First-principles data

Within PBEsol, BaSnSeO6 [P312] is found to have a volume of 14.8 Å³/atom.